First-principles data

Crystal, System, Theory, Remark, Result
zinc blende SiGe, "silicon–germanium divacancy, an ordered alloy, charge -1, spin 1/2, about C1 symmetry, nucleus: Ge with 4 Si at 2.41 to 2.60 Å, 5.32 Å from the atom with the most spin", hybrid DFT (HSE06), the ground state is unsure; sensitive to the k-mesh, N↑ − N↓ in the atom's Voronoi cell 0.032 electrons; PAW-sphere s spin population of the atom 0.005 electrons; p-orbital spin population in the atom's PAW sphere 0.014 electrons
"Si(100)-(2×1), with one H on each dimer atom", "MoO2Cl2 adsorbed on a full inhibitor layer of butylphosphonic acid (bound by BuPO3H2 + H* → PC4H10O3* + H2; 5.1 per nm²), less one molecule per cell,, 1.18 nm² cell, gas at 10 Pa", transition-state theory on HSE06-D3(BJ)//r2SCAN+rVV10, not checked against measurements; with estimated vibrations, "common logarithm of the fraction of sites occupied by the intact molecule at equilibrium at 400 °C, disregarding reactions -6.8"
"pyrrole adsorbed on diamond(100)-(2×1), with one H on each dimer atom", "coverage 0.99 per nm², intact", r2SCAN+rVV10, -, shortest non-bonded adsorbate C to surface H distance 2.69 Å
methylated a-SiO2 (SiOCH model) with 2.8 Si-CH3 and 1.4 OH per nm², "dicarbonyl(cyclopentadienyl)(ethyl)ruthenium adsorbed on a full inhibitor layer of bis(dimethylamino)dimethylsilane (bound by SiMe2(NMe2)2 + H* → SiC4H12N* + C2H7N; 0.7 per nm²), 1.45 nm² cell", transition-state theory on optB88-vdW//r2SCAN+rVV10, not checked against measurements; one patch of a glass that a learned potential made; the slab may have a lower form; with estimated vibrations, activation energy of non-dissociative desorption at 250 °C (Arrhenius) 0.77 eV; decadic logarithm of the molecular desorption rate constant in s⁻¹ at 150 °C 8.8; decadic logarithm of the molecular desorption rate constant in s⁻¹ at 250 °C 10.5; decadic logarithm of the molecular desorption rate constant in s⁻¹ at 350 °C 11.7